Computed values

Crystal & Symmetry & Case & Theory & Remark & Result \\
\hline
PbHg2Zn3Se6 & Pmm2 & - & SCAN+rVV10 & - & reciprocal of the direction-averaged inverse hole effective mass 0.901 m_e; median energy of optical excitations 4.051 eV \\
ZnPd2Co & P4mm, tetragonal & +1.5% (001) biaxial strain, out-of-plane dimension fixed & HSE & - & near-Fermi-level density of states (DOS, window half-width ≈ 0.2 eV) 0.420 states/eV per atom; electron spin polarization in an energy window around EF -43.86 %; max. atomic spin moment ms 2.290 μB \\
NbInO4 & P2/c, monoclinic & +0.5% strain applied along the [010] axis & GW (G₀W₀@HSE06) & - & computed min. direct gap 5.345 eV; median energy of optical excitations 9.359 eV \\
Cu3PtRh3 & R3m, rhombohedral & at the lattice parameters of Co3PtCu3 & r²SCAN & - & near-Fermi-level density of states (DOS, window half-width ≈ 0.2 eV) 1.122 states/eV per atom \\
Ta2HfN & Cmc21, orthorhombic & - & GGA-PBEsol & - & near-Fermi-level density of states (DOS, window half-width ≈ 0.2 eV) 0.585 states/eV per atom \\
AlB2-type TaB2 & P6/mmm, hexagonal & sheared by +3.6% between the [0001] and [11-20] axes & r²SCAN+rVV10 & - & near-Fermi-level density of states (DOS, window half-width ≈ 0.2 eV) 0.315 states/eV per atom; Fermi velocity averaged over the Fermi surface 9.068 10⁵ m/s; elastic strain energy 8.315 meV/atom; shear stress 8.024 GPa \\
Hg2MgTe3 & Imm2, orthorhombic & - & r²SCAN & - & reciprocal of the direction-averaged inverse hole effective mass 0.160 m_e; Hill-averaged shear modulus GH 13.68 GPa; VRH-averaged elastic modulus E 36.75 GPa; Poisson's ratio νH in the Hill approximation 0.343; isotropic aggregate VP 2.991 km/s \\
δ-AlK3F6 & - & (001) plane strained biaxially by +1% & GW (G₀W₀@r²SCAN) & - & computed min. direct gap 10.48 eV \\
NpLi4O5 & I4/m, tetragonal & - & GGA-PBEsol & - & enthalpy of formation -2.43 eV atom⁻¹ \\
ZnPb4Se2Te3 & C2/m & on the lattice of ZnHg4Se2Te3 & HSE & - & computed bandgap energy 0.00 eV \\
Zn4HgS2Te3 & R3m, rhombohedral & - & PET-OMAD-S (machine-learned potential) & - & K0 52 GPa \\
ReMo2WS8 & - & nanosheet & r²SCAN & - & lattice parameter a 3.242 angstrom; unit cell dimension b 11.04 angstrom; mean NN distance 2.395 angstrom; thickness between the outermost atoms 3.089 angstrom; shortest bond length from S to its first coordination sphere 2.379 angstrom; largest S–ligand distance in the first coordination shell 2.415 angstrom \\
Zn4Rh8CdMgSi2 & I4/mmm, tetragonal & - & GGA-PBEsol & - & enthalpy of formation -0.56 eV atom⁻¹ \\
NiLuSi & I41md, tetragonal & - & HSE & - & volume per atom 17.2 Å³ per atom \\
Au2Pd & Cmcm, orthorhombic & - & PET-OMat-S (machine-learned potential) & - & enthalpy of formation -0.11 eV atom⁻¹ \\
Cd4SeTeS2 & Amm2 & -1.6% biaxial strain in the (100) plane & HSE06@PBE & - & computed bandgap energy 1.22 eV \\
Al4Ni2PtTa & R3m, rhombohedral & - & HSE & - & computed bandgap energy 0.00 eV \\
Sn2S3Se & P-1, triclinic & - & DFT-LDA & doubtful: it includes the strain energy of another functional's geometry & total energy with respect to the Cm-ordered phase -1.995 meV/atom \\
RuLi2Br6 & R-3, rhombohedral & - & rev-vdW-DF2 & - & frequency of the lowest Γ-point optical mode (negative values denote imaginary frequencies) 59.25 cm⁻¹ \\
Pb4BaTe5 & Immm, orthorhombic & - & PET-MAD-S 1.6 (machine-learned potential) & without LO-TO splitting & highest-frequency Γ mode without LO–TO splitting 148 cm⁻¹ \\
Nb4Zr3N7 & R-3m, rhombohedral & external pressure of 6 GPa & PET-OMat-S (machine-learned potential) & - & volume per atom 11.2 Å³ per atom \\
InCoSc3 & P63/mmc, hexagonal & -2.4% strain applied along the [1-100] axis & PBEsol+DMFT & - & highest long-lived on-site d-electron moment in the paramagnetic (PM) phase 0.057 μB; largest instantaneous d-shell magnetic moment 1.366 μB; QP mass enhancement 1.023 \\
ZnTaVO6 & Cm & - & r²SCAN & - & computed bandgap energy 2.43 eV \\
Hf4NiPd7Al4 & P-43m & - & r²SCAN & - & computed bandgap energy 0.00 eV \\